Computed values

Compound	Symmetry	System	Method	Calculated energy band gap [eV]
Ti3NbN4 (titanium niobium nitride)	#123	-1.2% uniaxial strain along [110]	PBE	0.0